ωB97M-V//ωB97X-D3(BJ) predicts that gaseous In(iPr)2 (name: diisopropylindium) has a In 5p share of the orbital emptied by vertical ionization of 42 %, a C 2p share of the orbital emptied by vertical ionization of 24 %, a In 5s share of the orbital emptied by vertical ionization of 20 %, a H 1s share of the orbital emptied by vertical ionization of 5 %, a share of the orbital emptied by vertical ionization that lies outside the free atoms' occupied shells of 6 % and a root-mean-square radius of the orbital emptied by vertical ionization of 2.2 Å.

r2SCAN+rVV10 predicts that the antipolar Pbca phase of HfO2 with 12.5% of the cations replaced by La, another 6.25% by Ce and 3.12% of the O atoms removed for charge compensation (fully relaxed, single Hf26La4Ce2O62 SQS) has an effective coordination number of O of 3.2 and a mean bond length of O of 2.149 Å.

scalar-relativistic r2SCAN gives the Fe + Rh system (two neutral atoms in free space) (lowest-lying state found, unrestricted orbitals) an expectation value of S² (0.6 Å apart) of 0.77, an expectation value of S² (0.7 Å apart) of 3.80, an expectation value of S² (0.8 Å apart) of 3.84, an expectation value of S² (0.9 Å apart) of 3.89, an expectation value of S² (1 Å apart) of 0.85 and an expectation value of S² (1.1 Å apart) of 0.76.

PBE0-D3(BJ)/SMD//B3LYP-D4 gives the aqueous reaction of water with the InP model cluster InCl2(H2O)-PH2 that breaks the In–P bond (neat H₂O, hydrolytic route, 3 added explicit H₂O) (remark: this method missed its lab check; the change with temperature is unreliable; the metal has fewer neighbors than in many solids, so may react far more easily than its film; the metal may hold too few waters; ωB97M-V's barriers on metals are below measured ones) a log10 of the Eyring rate per bond in s⁻¹ (80 °C, in pure water) of 1.6 and a log10 of the Eyring rate per bond in s⁻¹ (160 °C, in pure water) of 2.0.

DFT (LDA) predicts that perovskite-type SrTiO3 ((110) film clamped to the lattice of SrRuO3, space group Cc, pseudocubic axes a ≤ b) (remark: the same calculation in r2SCAN+rVV10 missed its lab check; functionals disagree on how polar it is; the cell is polar, so this may be a frozen ferroelectric's response; r2SCAN+rVV10 missed a lab check of how strain shifts anatase's soft mode; omits the quantum motion that keeps real SrTiO3 non-polar) has a soft-mode frequency along a of 35 cm-1, a soft-mode frequency along b of 35 cm-1, a soft-mode frequency along c of 35 cm-1, a soft-mode share of the ionic permittivity along a of 0.12, a soft-mode share of the ionic permittivity along b of 0.12 and a soft-mode share of the ionic permittivity along c of 0.25.

DFT-r2SCAN gives a Zn atom (bonded to 4 O; 2.42 Å from the defect) (the higher in coupling of 2 such) at an O vacancy holding two H (charge +2; as one H on metal and a hydroxyl; the missing O was bonded to 2 Ga and 1 Zn; nearest metals Ga at 1.8 Å, Zn at 1.9 Å, Ga at 2.4 Å, In at 2.8 Å and Zn at 3.6 Å) in amorphous InGaZnO4 (cooled at 270 K/ps) (remark: such values missed their lab check; a learned potential made the glass; includes a lasting rearrangement of the glass) a quadrupole coupling C_Q of ⁶⁷Zn of 28.4 MHz and a field-gradient asymmetry η of 0.59.

DFT-r2SCAN gives a N interstitial (N(i)) in monoclinic HfO2 [P21/c] (μ_tot(q = -1) = 0 μB, μ_tot(q = -2) = 1 μB) (remark: one charge is never the lowest (negative U); one vibration describes it poorly; such values missed their lab check) a Huang Rhys factor (charge -1, from the geometry of charge -2) of 83, an effective phonon energy (charge -1, along the -1/-2 configuration coordinate) of 30 meV and an effective phonon energy (charge -2, along the -1/-2 configuration coordinate) of 30 meV.

CCSD(T)//PBE0-D3(BJ) predicts that the gas-phase reaction BiMe3 + H2O → BiMe2(OH) + CH4 (remark: not checked against measurements) has a reaction enthalpy at 298 K of -32.6 kJ/mol.

transition-state theory on HSE06-D3(BJ) on r2SCAN+rVV10 geometries predicts that a single Ar atom on a pristine freestanding 1H-MoSe2 monolayer (remark: not checked against measurements; rough, by a factor of ten or more; no tunnelling) has a log10 of the rate of crossing the barrier through the sheet in s⁻¹ (per opening, from the gas at 1 bar, 25 °C) of -183.5 and a log10 of the rate of crossing the barrier through the sheet in s⁻¹ (per opening, from the gas at 1 bar, 400 °C) of -78.2.

HSE06 ΔSCF gives an O atom (bonded to 2 Hf at 2.10 to 2.33 Å and 2 Zr at 2.11 to 2.23 Å; 2.1 Å from the defect's centre; 3.0 Å into the orthorhombic Hf0.5Zr0.5O2 from the interface) at interstitial H (charge -1; 3.4 Å into the orthorhombic Hf0.5Zr0.5O2 from the interface) in a stack of o-Hf0.5Zr0.5O2(100) on a-SiO2 (remark: atoms' shifts narrowly missed their lab check; one small model of the interface; the alloy is an ordered stand-in) a core-level O 1s binding-energy shift (relative to the mean line inside the orthorhombic Hf0.5Zr0.5O2 without the defect) of -0.19 eV.

HSE06 at r2SCAN's lattice predicts that the Cl–H complex (Cl(O)–H(i)) in corundum (Al2O3) (charge +2, C1 symmetry, local vibrational mode: the 3rd highest of 3, a bend or wag of H across its bond to O) has a harmonic wavenumber of 971 cm-1.

binary-encounter-Bethe (BEB) theory on Hartree-Fock orbitals with an ωB97M-V threshold predicts that gaseous OsCl3 (name: osmium trichloride) (remark: not checked against measurements; Hartree-Fock's electronic state may differ from DFT's) has a total electron-impact ionization cross section at 70 eV of 13.4 Å², a total electron-impact ionization cross section at 100 eV of 13.0 Å², a total electron-impact ionization cross section at 200 eV of 10.3 Å², a total electron-impact ionization cross section at 500 eV of 6.06 Å² and a total electron-impact ionization cross section at 1000 eV of 3.67 Å².

HSE06//r2SCAN+rVV10 predicts that the reaction 1/2 F2(g) → F(surface) on initially unpassivated GaN(10-10) with fluorine adsorbed to an areal density of 12.2 atoms/nm² (surface unit cell of 0.99 nm²) (remark: not checked against measurements; a rebuilt layer, which a real surface needn't reach) has a mean reaction energy (from zero up to this coverage) of -3.15 eV and a mean reaction energy (from 6.1 per nm² up to this coverage) of -3.13 eV.

optB86b-vdW on r2SCAN geometries predicts that Cu diffusing by the vacancy mechanism in TaSi2 [P6222] (occupying the Si lattice site, associated with a missing Si atom) (remark: not checked against measurements; activation energies built on it missed their lab check) has a migration barrier (in all three dimensions) of 0.98 eV and a top of the highest hop in which the guest moves (above the lowest guest-vacancy pair) of 1.00 eV.

RPBE//rev-vdW-DF2 gives the reaction Ru(dmbd)(CO)3(g) + 15 H2O(g) → Ru(s) + 9 CO2(g) + 20 H2(g) (dmbd: 2,3-dimethylbutadiene) (remark: this method missed its lab check, putting depositions too far uphill) an electronic reaction energy of 5.98 eV, a reaction free energy with each gas at 1 bar (200 °C) of -4.05 eV, a reaction free energy with each gas at 1 bar (300 °C) of -5.40 eV and a reaction free energy with each gas at 1 bar (400 °C) of -6.80 eV.

r2SCAN+rVV10 + harmonic transition-state theory on rescaled r2SCAN geometries and vibrations gives interstitial O diffusion in TaN [P-62m] (oxygen substitutes for and ejects a lattice nitrogen atom during migration, within the (001) plane, where diffusion is slowest) (remark: not checked against measurements; a lower path may have been missed) a log10 of the diffusivity in m²/s (100 °C) of -73.6, a log10 of the diffusivity in m²/s (400 °C) of -43.3, a log10 of the diffusivity in m²/s (800 °C) of -29.2, an activation energy of diffusion (Arrhenius slope at 400 °C) of 5.04 eV and a log10 of the diffusion prefactor D0 in m²/s (400 °C) of -5.6.

DFT-r2SCAN predicts that S substituting for Al at the coincidence interface of Al-terminated θ-CuAl2(001) with O-terminated α-quartz SiO2(0001) (solute at an Al site, 0.6 Å from the interface plane, 1.08 nm² of interface per solute atom, matching 3:5 surface unit cells, rotated 15°, SiO2 at 3.5% and -0.4% strain) (remark: not checked against measurements; an idealized interface, with no sites tried inside the SiO2; the partner has distorted; the solute relaxes over 1 Å off that site) has a segregation energy from a substitutional site in bulk CuAl2 (negative if bound) of -1.64 eV.

optB88-vdW//r2SCAN+rVV10 predicts that the reaction Hf(NEtMe)4 → C12H31HfN4* + H* (by C-H scission; Hf(NEtMe)4 = tetrakis(ethylmethylamido)hafnium) on pristine Pt(111) (1.07 nm² surface unit cell) (remark: r2SCAN+rVV10 missed its lab check on barriers; crowded by its periodic images; its electronic state is in doubt) has an activation barrier (from the adsorbed state) of 0.79 eV and a transition-state energy (relative to the separated reactants) of -2.86 eV.

DD-r2SCAN gives a F-on-O substitution (F(O)) in cubic Sc2O3 [Ia-3] (lowest-energy configuration for each charge state) (remark: the supercell may bias an open shell's anisotropy; not checked against measurements) a slope of the formation energy with tensile biaxial strain in the (001) plane (charge 0, minimum over orientations) of -57 meV/%, a slope of the formation energy with tensile biaxial strain in the (001) plane (charge 0, maximum over orientations) of -43 meV/%, a slope of the formation energy with tensile strain under uniaxial stress along [110] (charge 0, minimum over orientations) of -25 meV/% and a slope of the formation energy with tensile strain under uniaxial stress along [110] (charge 0, maximum over orientations) of -8 meV/%.

rev-vdW-DF2 gives the surface dissociation step CH3F* + * → CH3* + F* on N/Ti-terminated TiN(100) a C-F distance in the transition state (breaking bond) of 1.85 Å, a magnitude of the transition state's imaginary frequency (rigid slab) of 478 cm-1, a net Bader charge on the adsorbate in the transition state of -0.39 e and a zero-point correction to the forward barrier of -0.12 eV.

ωB97X-D3(BJ) gives gaseous SnFI2 (name: fluorodiiodotin) a Sn-F distance of 1.926 Å, a Sn-I distance (center to ligand) of 2.645 Å, a F-Sn-I angle of 105 degrees and a I-Sn-I angle of 112 degrees.

HISS gives an O vacancy near the interface of Al2O3 on 4H-SiC(0001) (3.1 Å into the amorphous Al2O3 from interface 2, the C face, (000-1), of 4H-SiC against Al2O3, at a site bonded to 3 Al) (remark: one site in one model; shallow levels aren't counted; a nearby site is lower; a lower state of another sort isn't counted; a lower structure may be missing) a stable charge with the Fermi level at the VBM of 4H-SiC of 2 e and a stable charge with the Fermi level at the CBM of 4H-SiC of 0.00 e.

r2SCAN-D4//ωB97X-D3(BJ) gives the gas-phase dissociation Mo(NtBu)Br → Mo(NtBu) + Br (remark: not checked against measurements; a ground state's spin is unsure) a bond dissociation energy at 0 K of 4.87 eV.

r2SCAN+rVV10 with PBEsol's Born charges and ε∞ predicts that RP Ca3Zr2O7 ((001) film at -2% biaxial strain, space group Cmc21, the ideal Ruddlesden-Popper cell's axes a ≤ b, single domain at 0 K and fixed strain) (remark: not checked against measurements) has a mean static permittivity of 25.5, a static permittivity normal to the film of 26.7, a static permittivity along a of 24.9, a static permittivity along b of 24.9 and a static permittivity along c of 26.7.